When the monoclinic Al1 Fe1 O5 P1(001) surface [P21/c, monoclinic] (top layer O, then half a layer of O and FeO2, from the bulk band edges) is calculated with r2SCAN+U, the IP is 6.53 eV.

When the (130) surface of AgNiF3 [Cmcm] (ending in Ag over F, from the bulk band edges) is calculated with HSE06, the CBM depth below vacuum is 3.39 eV.

When Al substituting for Mg in rhombohedral ordered Mg0.5Cd0.5O [R-3m, rhombohedral] (under the most favorable growth conditions for the defect) is calculated with r2SCAN with HSE06 band edges, the ΔH_f (E_F = E_VBM + E_g/2) is -0.58 eV.

We ran r2SCAN with HSE06 band edges on interstitial Li in cubic La2O3 [Ia-3, cubic] (under the most favorable growth conditions for the defect) (remark: further charges may be stable) and found that its charge-state +1 formation energy (E_F at the VB maximum) is -3.65 eV.

When the (110) surface of AgPtTeO6 [C2/c] (ending in PtO (out of PtTeO2) over half a plane of O, half a plane of O, TeO (out of PtTeO2) and O, from the bulk band edges) is calculated with r²SCAN, the CBM depth below vacuum is 6.20 eV.

We ran r2SCAN with HSE06 band edges on N substituting for S in orthorhombic Ag3 P1 S4 [Pmn21, orthorhombic] (site at 0 0.08 0.6, multiplicity 2, Wyckoff letter a) and found that its number of singly occupied orbitals in the +1 charge state is 0.00, its number of singly occupied orbitals in the 0 charge state is 1 and its number of singly occupied orbitals in the -1 charge state is 0.00.

We ran r²SCAN on the orthorhombic Ba1 Mn3 O12 P3(011) surface [Imma, orthorhombic] (top layer half a layer of MnO4, then 2 Mn) and found that its E_surf is 0.95 J/m².

We ran DD-RSH-CAM on Ga substituting for Si in alpha-Si3N4 (6c (0.09, 0.83, 0.29)) (remark: further charges may be stable) and found that its zero-phonon transition energy for electron capture by the q = 0 defect is 5.78 eV, its relaxation energy for electron capture in charge state 0 is 0.99 eV, its average phonon energy for electron capture in charge state 0 is 86 meV, its Huang–Rhys factor S (lower bound, electron capture, q = 0) is 11.5, its classical barrier height E_b for radiationless electron capture at defect charge 0 is 5.79 eV and its luminescence band maximum for radiative capture of an electron by the defect with charge 0 is 4.79 eV.